DFT results

Within HSE06-D3(BJ)//r2SCAN+rVV10, the reaction O-Ta(NMe2)4* + N2H4 → O-Ta(NMe2)3(NHNH2)* + HNMe2 (co-reactant's ligand exchange; following O-H* + Ta(NMe2)5 → O-Ta(NMe2)4* + HNMe2; the grafted Ta is bonded to one O of the surface) on OH-terminated α-cristobalite SiO₂(101) with 4.9 OH nm⁻² as single silanols (1.63 nm² cell) is found to have a computed thin-slab E_g including surface states prior to reaction of 4.72 eV, a slab HOMO energy vs. vacuum before reaction of -5.68 eV, a slab ε_LUMO referenced to the vacuum level (before reaction) of -0.96 eV, a computed thin-slab band gap including surface states after the reaction and removal of any gaseous product of 4.79 eV, a slab HOMO energy vs. vacuum after reaction (any gas-phase product removed) of -5.84 eV and a vacuum-referenced LUMO level of the slab after the step and desorption of any gaseous product of -1.05 eV.